Calculated properties

[the study of doping limits (r²SCAN+rVV10, against HSE06's band edges)] Na4SeS in P4/mmm: E_CBM − E_pin for n-type doping = -0.73 eV, p-type Fermi-level pinning energy above the valence-band maximum = 0.60 eV
[r²SCAN+rVV10] stibioclaudetite (SbAsO3), (0 1 0)-oriented surface: electron affinity χ from a semilocal functional = 2.09 eV, semilocal IP = 5.85 eV
[r²SCAN] B2 HoRh: √⟨v_F²⟩ = 6.02 10⁵ m/s, plasma frequency along the a axis = 4.60 eV, plasma energy along the b direction = 4.60 eV, plasma frequency ω_p along c = 4.60 eV
[DD-RSH-CAM with spin-orbit coupling] cubic BaZrO3 in Pm-3m: theoretical DD-RSH-CAM E_g(min. direct) − E_g(fundamental) = 0.30 eV
[r²SCAN+rVV10] Co2Ga2Ge in P-3m1, (11-20)-oriented surface, spin polarisation off: WF = 4.88 eV
[r²SCAN+rVV10] Zr6Ru7Al16 in Fm-3m, (111) surface: surface energy σ = 2.17 J m-2
[spin-polarised G0W0@HSE06] LiNiSnO4 in Imma, start: HSE06: separation between the conduction band edge and the lowest unoccupied d level in G₀W₀ starting from HSE06 = 0.00 eV
[r²SCAN] Zr3Al4C6 in R-3m, neutral vacancy on the C sublattice, C-rich chemical potentials: E_form = 0.02 eV
[r²SCAN] TiVB4 in P6/mmm, (0001)-oriented surface: surface energy σ = 3.85 J m-2
[GGA-PBEsol] Sc6Se2S3 in C2/m: V/N = 19.2 Å3/atom
[r²SCAN] naldrettite (Pd2Sb), (1 5 0)-oriented surface: WF = 4.68 eV
[r²SCAN] PrPd3Zn2 in P6/mmm: formation energy from the elements = -0.71 eV atom⁻¹